DFT results

Formula	Functional	Remark	Adsorption Gibbs free energy ΔG_ads(T, p) at T = 200 °C and p = 10 Pa, harmonic approximation [eV]	Adsorption Gibbs free energy ΔG_ads(T, p) at T = 300 °C and p = 10 Pa, harmonic approximation [eV]	Adsorption Gibbs free energy ΔG_ads(T, p) at T = 400 °C and p = 10 Pa, harmonic approximation [eV]
SiO* on Ru(10-11)	r²SCAN+rVV10//rev-vdW-DF2	the same calculation in rev-vdW-DF2 missed its lab check on binding energies	-2.80	-2.55	-2.30
CH3 adsorbed on Mo(110)	optB88-vdW//rev-vdW-DF2	the same calculation in rev-vdW-DF2 missed its lab check on binding energies	-1.34	-1.09	-0.85
SiCl3OH on Si-terminated hexagonal MoSi2(10-11)	r²SCAN+rVV10//rev-vdW-DF2	the same calculation in rev-vdW-DF2 missed its lab check on binding energies	0.70	0.95	1.20
AlH3 adsorbed on the (110) facet of Al3Ti with Al as the terminating layer	optB88-vdW//rev-vdW-DF2	the same calculation in rev-vdW-DF2 missed its lab check on binding energies	-0.63	-0.38	-0.14
Al(N(CH3)2)Cl2 adsorbed at the (110) face of Al3Ta with Al termination	r²SCAN+rVV10//rev-vdW-DF2	the same calculation in rev-vdW-DF2 missed its lab check on binding energies	-1.47	-1.18	-0.90
AlCl3 adsorbed on Al-terminated theta-CuAl2(001)	rev-vdW-DF2	this method missed its lab check on binding energies	-0.59	-0.35	-0.10
TiBr4 adsorbed on Si/Ti-terminated C54-TiSi2(131) (axes a < b < c)	optB88-vdW//rev-vdW-DF2	the same calculation in rev-vdW-DF2 missed its lab check on binding energies; some starts fell apart, so it may be short-lived	-2.14	-1.87	-1.60
O2 adsorbed on Ir(211)	optB88-vdW//rev-vdW-DF2	the same calculation in rev-vdW-DF2 missed its lab check on binding energies	-1.37	-1.12	-0.88
CpH/Rh(111)	r²SCAN+rVV10//rev-vdW-DF2	the same calculation in rev-vdW-DF2 missed its lab check on binding energies; the slab's lower magnetic state isn't used	-1.31	-1.03	-0.75
Al(C2H5)2Cp adsorbed on Al-terminated γ-TiAl(110)	optB88-vdW//rev-vdW-DF2	the same calculation in rev-vdW-DF2 missed its lab check on binding energies; some starts fell apart, so it may be short-lived	0.31	0.61	0.92
adsorbed CH3OH on N/Ti-terminated TiN(100)	r²SCAN+rVV10//rev-vdW-DF2	the same calculation in rev-vdW-DF2 missed its lab check on binding energies	0.37	0.60	0.84
adsorbed CH3CH2CH2CH3 on Ni/Si-terminated NiSi(111)	r²SCAN+rVV10//rev-vdW-DF2	the same calculation in rev-vdW-DF2 missed its lab check on binding energies	0.68	0.90	1.11
Al(CH3CH(CH2)CH3)F2(ads) on RhAl(110) terminated by a mixed Al/Rh layer	rev-vdW-DF2	this method missed its lab check on binding energies	-0.59	-0.30	-0.02
O2 adsorbed on Si-terminated HfSi(210) (axes b < c < a)	optB88-vdW//rev-vdW-DF2	the same calculation in rev-vdW-DF2 missed its lab check on binding energies; some starts fell apart, so it may be short-lived	-1.79	-1.55	-1.32
cyclo-CH(CH2CH3)CH2CH2CH2CH2_ads at the Co/Si-terminated CoSi2(110) surface	r²SCAN+rVV10//rev-vdW-DF2	the same calculation in rev-vdW-DF2 missed its lab check on binding energies	0.49	0.76	1.02